{"compound": "orthorhombic Y5Rh2Au", "space_group": "Fmmm", "system": "neutral point defect Au_Y (4-fold site), pure-element reservoirs, 32-atom supercell", "method": "MACE-MPA-0 (machine-learned potential)", "defect formation energy [eV]": -0.8}
{"compound": "TiPtCuAl", "space_group": "F-43m", "system": "neutral Al-on-Pt antisite, 32-atom cell, from the pure elements", "method": "r2SCAN meta-GGA", "defect formation energy [eV]": 2.4}
{"compound": "CaPt3Al2", "space_group": "P6/mmm", "system": "neutral Pt vacancy, 36-atom cell, from the pure elements", "method": "r2SCAN+SOC", "remark": "doubtful: it includes the strain energy of another functional's geometry", "defect formation energy [eV]": 2.5}
{"compound": "trigonal La2GeBr2", "space_group": "P-3m1", "system": "neutral point defect Br_i, pure-element reservoirs, 35-atom supercell", "method": "r2SCAN+rVV10", "defect formation energy [eV]": -0.8}
{"compound": "rhombohedral Ag3TaSSe3", "space_group": "R3m", "system": "neutral point defect Ag_i, pure-element reservoirs, 32-atom supercell", "method": "GAM", "remark": "doubtful: it includes the strain energy of another functional's geometry", "defect formation energy [eV]": 1.8}
{"compound": "monoclinic Ti2Se3", "space_group": "P2_1/m", "system": "neutral point defect V_Ti (site 2 of 2), 30-atom supercell, Se-rich conditions", "method": "mBEEF", "remark": "doubtful: it includes the strain energy of another functional's geometry", "defect formation energy [eV]": -0.9}
{"compound": "rhombohedral Ta2PtAl3", "space_group": "R-3m", "system": "neutral point defect V_Ta, pure-element reservoirs, 24-atom supercell", "method": "r2SCAN meta-GGA", "defect formation energy [eV]": 3.6}
{"compound": "trigonal Ti2Co4Al3", "space_group": "P-3m1", "system": "neutral point defect V_Ti, pure-element reservoirs, 36-atom supercell", "method": "r2SCAN meta-GGA", "remark": "doubtful", "defect formation energy [eV]": 3.3}
{"compound": "cubic TiTaCr4", "space_group": "F-43m", "system": "neutral point defect Ti_Cr, pure-element reservoirs, 24-atom supercell", "method": "optPBE-vdW", "remark": "doubtful: it includes the strain energy of another functional's geometry", "defect formation energy [eV]": 0.4}
{"compound": "orthorhombic SnSb3", "space_group": "Pmm2", "system": "neutral point defect V_Sn, 32-atom supercell, Sn-rich conditions", "method": "PET-OMAD-S (machine-learned potential)", "defect formation energy [eV]": 1.3}
{"compound": "monoclinic IrCo5", "space_group": "Cm", "system": "neutral point defect V_Co (site 2 of 5), 36-atom supercell, Co-rich conditions", "method": "r2SCAN meta-GGA", "defect formation energy [eV]": 1.8}
{"compound": "trigonal RbFeGaF6", "space_group": "P312", "system": "neutral point defect V_F, pure-element reservoirs, 27-atom supercell", "method": "DFT (PBEsol)", "defect formation energy [eV]": 4.4}